Simulation summary

TaSi2C3 [Cm] / MN15-L / DOS within ~0.4 eV of EF 0.258 states/eV per atom
Ni2Si3 [P63/mmc], point defect Co_Ni, 1 out of 12 / hybrid DFT (HSE06) / DOS within ~0.4 eV of EF 0.222 states/eV per atom
TiTaC [R3m], point defect v_Ti⁰ (site 1 of 2), 24 atoms/cell / DFT (r2SCAN) / DOS within ~0.4 eV of EF 0.504 states/eV per atom
V3Ni2 [Fmmm] / DFT (r2SCAN) / DOS within ~0.4 eV of EF 0.901 states/eV per atom
NbSe2 [P63/mmc], point defect Pd_Nb (site 2 of 2), 1 out of 16 / r2SCAN+D3(BJ) (remark: doubtful: the cells may differ in a second way, such as a distortion that only some of them made, so their differences needn't come from the stated change) / DOS within ~0.4 eV of EF 0.482 states/eV per atom
Be12Nb [I4/mmm], point defect Nb_Be⁰ (12-fold site), 52 atoms/cell / DFT-PBEsol / DOS within ~0.4 eV of EF 0.208 states/eV per atom
B2 VRu / WC / DOS within ~0.4 eV of EF 1.687 states/eV per atom
Ba8Ir4AlGa3 [R3m] / DFT (r2SCAN) / DOS within ~0.4 eV of EF 0.898 states/eV per atom / enthalpy of mixing ΔH_mix from the R3m end members Ba2IrAl and Ba2IrGa -0.770 meV/atom
MnSn2 [I4/mcm], point defect Y_Sn, 1 out of 16 / r2SCAN+rVV10 / DOS within ~0.4 eV of EF 0.579 states/eV per atom / degree of spin polarisation around EF -30.70 % / cell spin magnetic moment 27 μB / maximum local spin moment 3.751 μB
ordered Sn0.25Si0.75 [P3m1], point defect v_Si⁰ (site 5 of 9), 48 atoms/cell / HISS / DOS within ~0.4 eV of EF 0.099 states/eV per atom
MgHf4InN2 [P-6m2], point defect v_N⁰, 32 atoms/cell / MS1 / DOS within ~0.4 eV of EF 0.501 states/eV per atom
Zr2TaGe6 [C222] / DFT (r2SCAN) / DOS within ~0.4 eV of EF 0.303 states/eV per atom / enthalpy of mixing ΔH_mix from the P6222 end members ZrGe2 and TaGe2 -9.403 meV/atom
La13Zn2 [P-1], point defect La_i⁰, 30 atoms/cell / DFT-PBEsol / DOS within ~0.4 eV of EF 1.291 states/eV per atom
Ni3O4 [I41/amd] / DFT (r2SCAN) / DOS within ~0.4 eV of EF 0.545 states/eV per atom / degree of spin polarisation around EF 43.41 % / maximum local spin moment 1.532 μB
Cu3Au-type Pt3Sn / DFT (LDA) / DOS within ~0.4 eV of EF 0.342 states/eV per atom
FePtNi2 [P4/mmm], point defect v_Fe⁰, 32 atoms/cell / r2SCAN+rVV10 / DOS within ~0.4 eV of EF 0.547 states/eV per atom / degree of spin polarisation around EF -51.16 % / cell spin magnetic moment 38.76 μB / maximum local spin moment 3.388 μB
RuIn3 [Pnma] / hybrid DFT (HSE06) / DOS within ~0.4 eV of EF 0.269 states/eV per atom
Zr3Ti3Ge2Si [P-62m] / MS-B86bl / DOS within ~0.4 eV of EF 0.689 states/eV per atom
ZrNb3C4 [R-3m], Si substituting for C (next to 3 Nb and 3 Zr), 1 in 16 / BEEF-vdW / DOS within ~0.4 eV of EF 0.350 states/eV per atom
YGeS [I4/mmm], point defect Si_Ge, 1 out of 10 / DFT-PBEsol / DOS within ~0.4 eV of EF 0.372 states/eV per atom
HfNi2Si2 [I4/mmm], point defect Ga_Ni, 1 out of 10 / HSE03 / DOS within ~0.4 eV of EF 0.308 states/eV per atom
beta′-Mg9Si5 / WC / DOS within ~0.4 eV of EF 0.122 states/eV per atom
MgZr9In2 [P4/mmm], point defect v_In⁰, 24 atoms/cell / hybrid DFT (HSE06) / DOS within ~0.4 eV of EF 0.871 states/eV per atom
Ag3BiTe4 [Pmn21] / DFT-PBEsol / DOS within ~0.4 eV of EF 0.593 states/eV per atom
TiPd2 [I4/mmm] / DFT (LDA) / DOS within ~0.4 eV of EF 0.668 states/eV per atom
Cu2HgSnS3Te [Cm], Se substituting for S (site 2 of 2), 1 in 12 / DFT (r2SCAN) / DOS within ~0.4 eV of EF 0.129 states/eV per atom
CaAg2TeSe4 [Imma] / SG4 / DOS within ~0.4 eV of EF 0.431 states/eV per atom
RhPt3Al4 [R3], Ir substituting for Pt, 1 in 12 / DFT-PBEsol / DOS within ~0.4 eV of EF 0.428 states/eV per atom
β-Nb2C / r2SCAN+rVV10 / DOS within ~0.4 eV of EF 0.437 states/eV per atom
NbRh2Cu [P4/mmm] / GAM / DOS within ~0.4 eV of EF 0.346 states/eV per atom
La2Pt4AuSn3 [P-4m2], neutral H interstitial, 30-atom cell / DFT (r2SCAN) / DOS within ~0.4 eV of EF 0.532 states/eV per atom
Mg4Co3RhSi2 [Amm2] / OFR2 / DOS within ~0.4 eV of EF 0.547 states/eV per atom